Simulation summary

[PBEsol] CaZrCo4Si4 (calcium zirconium cobalt silicide) (space group #12), (010)-oriented surface, 7.6 Å film: surface energy = 2.37 J/m2
[LDA] AlSc2N3 (aluminum scandium nitride) (space group #139), (001)-oriented surface, 13.1 Å film (remark: doubtful: it includes the strain energy of another functional's geometry): surface energy = 1.24 J/m2
[optB88-vdW] orthorhombic ZnGeN2 (space group Pna21), (100) surface, 11.0 Å film (remark: doubtful: it includes the strain energy of another functional's geometry): surface energy = 1.80 J/m2
[revTPSS] Li2SnN2 (lithium tin nitride) (space group #164), (10-11)-oriented surface, 5.1 Å film (remark: doubtful: it includes the strain energy of another functional's geometry): surface energy = 0.89 J/m2
[EAM (force field)] W2Ta intermetallic (space group #164), (10-10)-oriented surface, 11.8 Å film: surface energy = 2.83 J/m2
[PET-MAD-S 1.6 (machine-learned potential)] Cd2HgSTe2 (space group Imm2), (010) surface, 6.7 Å film: surface energy = 0.29 J/m2
[LDA] β-Ga2Se3 (space group Cc), (010) surface, 6.0 Å film (remark: doubtful: it includes the strain energy of another functional's geometry): surface energy = 0.47 J/m2
[PET-MAD-S 1.6+D3(BJ) (machine-learned potential)] β-Si3N4 (space group P63/m), (0001) surface, 5.9 Å film: surface energy = 3.12 J/m2; vs experiment: Si3N4 (phase not stated): mean surface energy 1.8 J/m² (clean powder)